First-principles data

According to HSE06 hybrid DFT, cubic CaZrO3 (Pm-3m) has a calculated minimum direct energy gap of 5.350 eV.
At the HSE06 hybrid DFT level, rhombohedral LaBiGa2O6 (R3, no. 146) shows a calculated minimum direct energy gap of 4.567 eV.
According to HSE06 hybrid DFT, yavapaiite-type BaGeP2O8 (C2/m) has a calculated minimum direct energy gap of 6.712 eV.
At the HSE06 hybrid DFT level, orthorhombic Zr2TiPt3GeSi2 (Imm2, no. 44) (strained +0.75% in shear between [010] and [001]) shows a calculated minimum direct energy gap of 1.871 eV.
According to RS-DDH, tetragonal Sr2LaNbO6 (I4/m, no. 87) has a calculated minimum direct energy gap of 5.410 eV.
At the HSE06 hybrid DFT level, monoclinic SnGe5S2Te4 (Cm, no. 8) (+1% [100] uniaxial strain) shows a calculated minimum direct energy gap of 0.749 eV, an E_strained − E_unstrained of 0.364 meV/atom and a uniaxial stress (tension positive) of 0.420 GPa.
At the GW (G₀W₀@PBE) level, trigonal Tl2Ga2S3Te (P3m1, no. 156) (at p = 0.5 GPa) shows a calculated minimum direct energy gap of 0.358 eV.
At the OFR2 level, tetragonal Bi2O2Se (bismuth oxyselenide) (I4/mmm, no. 139) (at p = 10 GPa) shows a calculated minimum direct energy gap of 1.661 eV.